Simulation summary

1. InGaZnO4 (amorphous, low density, 4.75 g/cm³), Zn atom (bonded to 4 O; 3.79 Å from the defect) at interstitial H (charge -1; as a hydroxyl; nearest metals Zn at 2.5 Å, Zn at 2.5 Å, Zn at 3.2 Å, Ga at 3.6 Å and In at 3.6 Å): HSE06 on r2SCAN geometries (remark: such values missed their lab check; a learned potential made the glass; metals trap two of the electrons, and in HSE06 such forms are almost never as stable as charge +1) ⁶⁷Zn quadrupole coupling C_Q (eQV_zz/h) -26.9 MHz